{"formula": "bare (111)-oriented copper surface", "case": "F atom (bonded to C) of intact adsorbed CF, adsorption density 1.14 nm⁻²", "xc": "PBEsol ΔSCF on r2SCAN+rVV10 geometries", "remark": "not checked against measurements", "F 1s binding energy shift relative to F bonded to H in gas-phase HF (work function of the adsorbate-free surface added) [eV]": -3.37}